Calculated properties

CrMoN2 (P-3m1), +3% biaxial strain in the (0001) plane by r2SCAN+SOC (remark: doubtful) → density of states N(E) averaged over approximately EF ± 0.2 eV 0.711 states/eV per atom, mean Fermi velocity ⟨vF⟩ 4.061 10⁵ m/s
HgZnTe₂ (R3m, #160) by PBEsol0 → computed band gap 1.4 eV
Sn2NTe (Pmm2) by LDA → formation enthalpy 0.2 eV atom⁻¹
K₂CaZrO₄ (F4̄3m, #216) by MACE-MPA-0 (machine-learned potential) → average volume per atom 27 A^3/atom
RbVI₂O₈ (P1̄, #2) by PBE+U → largest single-site spin moment (m_max) 0.000 Bohr magnetons
10H-SiC (P3m1), -3.6% uniaxial strain along [0001], other dimensions held by PET-OMat-S (machine-learned potential) → energy relative to the unstrained structure 23.81 meV per atom, longitudinal stress in uniaxial tension (+) or compression (−) -20.57 GPa
CuAu-I GaAlAs₂, +2% [001] uniaxial strain by GFN1-xTB (tight binding) → average volume per atom 23 A^3/atom
M'-YTaO₄ (P2/c, #13), biaxially strained by +2% in the (010) plane by LDA → hole conductivity effective mass (directional harmonic mean) 1.868 m_e
SiH (P3̄m1, #164) by HSE06@PBE → computed minimum vertical band gap 2.872 eV
TiGe₂TaO₆ (P4/mmm, #123) by MACE-MPA-0 (machine-learned potential) → formation enthalpy -2.1 eV atom⁻¹
Mg₅Co₉P₇ (P6̄, #174) by PET-OMat-S (machine-learned potential) → bulk elastic modulus 150 GPa
SnCaHf₂O₆ (Amm2, #38) by r²SCAN → average volume per atom 14 A^3/atom
AgSbSeTe (P3m1, #156), biaxially strained by -2% in the (0001) plane by GGA-PBE → lowest zone-centre optic mode frequency (negative when imaginary) 48.49 cm^-1
ScBiAl₂O₆ (R3, #146) by GGA-PBE → bulk elastic modulus 154 GPa
Pt₃Ni₃Al₂ (Pmmm, #47) by GGA-PBE → magnetic moment 0.2 μB/atom
TiWO₅ (Pmn2₁, #31), biaxially strained by -2.4% in the (001) plane by PET-OMAD-S (machine-learned potential) → energy relative to the unstrained structure 13.31 meV per atom, average in-plane normal stress (+ tensile, − compressive) -6.953 GPa